Computed values

Within r2SCAN+rVV10 shifted to the HSE06 gap, C7H3O2N2Cl (P-1) is found to have a long-wavelength refractive index of 1.83, an ε_inf of 3.36, a RI at 589 nm of 1.90, a static electronic birefringence of 0.545, an optical birefringence at 589 nm of 0.618 and an Abbe number Vd of 17.
Hf6CN5 (C2/m) was studied in r2SCAN, where its reflectance at 450 nm equals 70 %, its reflectance at 550 nm equals 89 %, its reflectance at 633 nm equals 92 % and its reflectance at 650 nm equals 92 %.
Within r2SCAN+rVV10, Ba2HI2Cl (P-4m2) is found to have a NN Ba–Cl separation of 2.98 Å, a NN Ba–H separation of 2.98 Å and a NN Ba–I separation of 3.64 Å.
Y3Ir6P5 (Pmmn) was studied in r2SCAN, where its Bader partial charge averaged over Y sites equals 1.78 e, its Bader partial charge averaged over Ir sites equals -0.62 e and its Bader partial charge averaged over P sites equals -0.33 e.